Simulation summary

According to PBEsol, the (110) surface of Ti8N3O2 (space group C2/m) (10.1 Å film) has an electron work function of 3.56 eV.